{"formula": "the reaction MeCpH* → (MeCp)* + H* on Ir(100)", "case": "MeCpH: 1-methylcyclopentadiene", "xc": "RPBE//rev-vdW-DF2", "activation barrier from the adsorbed reactant [eV]": 0.36, "energy of the transition state relative to the gas-phase reactant [eV]": -1.03}
{"formula": "the reaction Co(CH2CHCH2)(CO)3* → Co(CH2CHCH)(CO)3* + H* on Si-terminated CoSi2(111) precovered with 8.1 Cl per nm²", "case": "1.49 nm² cell", "xc": "rev-vdW-DF2", "remark": "this method missed its lab check on clean surfaces' barriers; the surface itself rearranges; the barrier may be too high, as the path starts above the reactants' lowest state; the layer rearranges into a higher form than its reference, and a lower one may exist", "activation barrier from the adsorbed reactant [eV]": 2.01}
{"formula": "reaction Rh(EtCp)(chd)* → Rh(chd)* + (EtCp)* on Rh(111) precovered with 10.2 H per nm²", "case": "1.57 nm² cell, chd: 1,3-cyclohexadiene", "xc": "rev-vdW-DF2", "remark": "this method missed its lab check on clean surfaces' barriers; DFT didn't follow the whole path; the saddle is mainly another motion than the bond's breaking", "activation barrier from the adsorbed reactant [eV]": 0.54}
{"formula": "Ru(acac)2(CO)2* ⟶ Ru(CH3C(O)CHC(CH2)O)(acac)(CO)2* + H* over Ru(10-15) at a precoverage of 5.9 Al nm⁻²", "case": "1.69 nm² cell, acac: acetylacetonate", "xc": "rev-vdW-DF2", "remark": "this method missed its lab check on clean surfaces' barriers", "activation barrier from the adsorbed reactant [eV]": 0.57, "energy of the transition state relative to the gas-phase reactant [eV]": -3.96}
{"formula": "HBr* to Br* + H* step over Si-terminated tetragonal WSi2(112) pre-covered by Br at 6.4 per nm²", "case": "surface cell area 1.24 nm²", "xc": "optB88-vdW//rev-vdW-DF2", "remark": "the same calculation in rev-vdW-DF2 missed its lab check on clean surfaces' barriers; the surface itself rearranges; the layer has a lower arrangement that the search missed", "activation barrier from the adsorbed reactant [eV]": 0.47}
{"formula": "SiHCl3* dissociation into SiCl3* and H* on Si-terminated TaSi2(10-12) with 6.5 preadsorbed I atoms per nm²", "case": "surface cell area 1.53 nm²", "xc": "optB88-vdW//rev-vdW-DF2", "remark": "the same calculation in rev-vdW-DF2 missed its lab check on clean surfaces' barriers; the surface itself rearranges; an adsorbed state may be short-lived; the barrier may be too high, as the path starts above the reactants' lowest state; the layer rearranges into a higher form than its reference, and a lower one may exist; the search may have missed a lower arrangement of the layer", "activation barrier from the adsorbed reactant [eV]": 3.16}
{"formula": "reaction Al(CH3)I* → AlI* + CH3* on Al-terminated D0₂₃-ZrAl3(110)", "xc": "RPBE//rev-vdW-DF2", "activation barrier from the adsorbed reactant [eV]": 0.39}
{"formula": "reaction Mo((CH3)3CN)2Cl2* → Mo(CH3C(CH2)(CH3)N)((CH3)3CN)Cl2* + H* on Mo(110) precovered with 11.4 O per nm²", "case": "surface cell area 1.75 nm²", "xc": "optB88-vdW//rev-vdW-DF2", "remark": "the same calculation in rev-vdW-DF2 missed its lab check on clean surfaces' barriers; the layer rearranges into a higher form than its reference, and a lower one may exist; it may split as it lands; the layer has a lower arrangement that the search missed; the barrier may be too high, as the path starts above the reactants' lowest state", "activation barrier from the adsorbed reactant [eV]": 1.57}
{"formula": "the reaction Ni(tmeda)* → Ni(CH3N(CH2)CH2CH2N(CH3)CH3)* + H* on Al-terminated NiAl(100)", "case": "tmeda: tetramethylethylenediamine", "xc": "rev-vdW-DF2", "remark": "this method missed its lab check; the barrier may be too low, as DFT didn't follow the whole path", "activation barrier from the adsorbed reactant [eV]": 1.21}
{"formula": "the reaction MoO(OH)Cl2* → MoOCl2* + OH* on Mo/Si-terminated tetragonal MoSi2(110)", "xc": "rev-vdW-DF2", "remark": "this method missed its lab check", "activation barrier from the adsorbed reactant [eV]": 0.70}
{"formula": "ligand-loss step Al(CH3CH(CH2)CH3)3Cl(ad) → Al(CH3CH(CH2)CH3)2Cl(ad) + CH3CH(CH2)CH3(ad) on the Al-terminated Ni2Al3(10-11) slab", "xc": "rev-vdW-DF2", "remark": "this method missed its lab check; an earlier saddle may be higher", "activation barrier from the adsorbed reactant [eV]": 0.46}
{"formula": "adsorbed CHCHCH splitting into adsorbed C2H2 and CH on the C54-TiSi2(131) slab (Si/Ti-terminated, axes a < b < c)", "xc": "optB88-vdW//rev-vdW-DF2", "remark": "the same calculation in rev-vdW-DF2 missed its lab check; a much lower path may exist", "activation barrier from the adsorbed reactant [eV]": 1.28}
{"formula": "reaction Hf(MeCp)(NH3)* → Hf(MeCp)(NH2)* + H* on Hf/N-terminated HfN(100)", "xc": "rev-vdW-DF2", "remark": "this method missed its lab check; the barrier may be too low, as DFT didn't follow the whole path", "activation barrier from the adsorbed reactant [eV]": 0.26}
{"formula": "step cyclo[CH(SiCl2)CHCHCHCH]* → cyclo[CH(SiCl)CHCHCHCH]* + Cl* on silicon-terminated HfSi(210) (axes b < c < a)", "xc": "r2SCAN+rVV10//rev-vdW-DF2", "remark": "the same calculation in rev-vdW-DF2 missed its lab check", "activation barrier from the adsorbed reactant [eV]": 0.08}
{"formula": "reaction Cu(hfac)(vtms)* → Cu(CF3C(O)CC(CF3)O)(vtms)* + H* on Al-terminated θ-CuAl2(001) precovered with 5.5 C2H5 per nm²", "case": "1.83 nm² cell, hfac: hexafluoroacetylacetonate, vtms: vinyltrimethylsilane, SiC5H12", "xc": "rev-vdW-DF2", "remark": "this method missed its lab check on clean surfaces' barriers; the surface itself rearranges; it may split as it lands; the layer rearranges into a higher form than its reference, and a lower one may exist", "activation barrier from the adsorbed reactant [eV]": 3.18}
{"formula": "the reaction Al(N(CH3)2)I2* → Al(N(CH3)2)I* + I* on Al/Cu-terminated η2-CuAl(001) (axes b < c < a)", "xc": "rev-vdW-DF2", "remark": "this method missed its lab check", "activation barrier from the adsorbed reactant [eV]": 0.31, "energy of the transition state relative to the gas-phase reactant [eV]": -2.50}
{"formula": "SiCl(CH3)3* dissociation into SiCl(CH3)2* and CH3* on W(110)", "xc": "r2SCAN+rVV10//rev-vdW-DF2", "remark": "the same calculation in rev-vdW-DF2 missed its lab check; the path may rise further; a lower path, on which other bonds change too, may exist; only an estimate, as no saddle converged; further bonds break past the saddle", "activation barrier from the adsorbed reactant [eV]": 0.68, "energy of the transition state relative to the gas-phase reactant [eV]": -0.11}
{"formula": "the reaction CN* → C* + N* on Ru/Si-terminated CsCl-type RuSi(110) precovered with 14.4 Si per nm²", "case": "0.97 nm² cell", "xc": "rev-vdW-DF2", "remark": "this method missed its lab check on clean surfaces' barriers; the surface itself rearranges; an adsorbed state may be short-lived; only an estimate, as no saddle converged", "activation barrier from the adsorbed reactant [eV]": 1.41}